V4CoIr3 in I4/mmm by r²SCAN -> V-projected spin moment magnitude from a calculation with spin-orbit coupling 0.64 μ_B, Co-projected spin moment magnitude from a calculation with spin-orbit coupling 1.20 μ_B
AcFeHfO5 in C2/c by r²SCAN+U -> Fe-projected spin moment magnitude from a calculation with spin-orbit coupling 3.77 μ_B
PtCo<sub>4</sub>Mo in F-43m by r²SCAN -> Mo-projected spin moment magnitude from a calculation with spin-orbit coupling 0.70 μ_B, Co-projected spin moment magnitude from a calculation with spin-orbit coupling 1.90 μ_B, total m<sub>s</sub> (with SOC) 6.42 μB per formula unit
FePd2Pt in P4/mmm by r²SCAN -> Fe-projected spin moment magnitude from a calculation with spin-orbit coupling 3.34 μ_B, Pd-projected spin moment magnitude from a calculation with spin-orbit coupling 0.33 μ_B, total m<sub>s</sub> (with SOC) 3.97 μB per formula unit
Hg<sub>2</sub>CsF<sub>8</sub> in Immm by r²SCAN -> Hg-projected spin moment magnitude from a calculation with spin-orbit coupling 0.15 μ_B
Rb3LiU3S8 in R-3m by r²SCAN+rVV10 -> U-projected spin moment magnitude from a calculation with spin-orbit coupling 1.78 μ_B, total m<sub>s</sub> (with SOC) 5.67 μB per formula unit
PuLi<sub>2</sub>SbSe<sub>4</sub> in P2/m by r²SCAN -> Pu-projected spin moment magnitude from a calculation with spin-orbit coupling 4.62 μ_B
LaCeI4 in P2/m by r²SCAN+rVV10 -> Ce-projected spin moment magnitude from a calculation with spin-orbit coupling 1.30 μ_B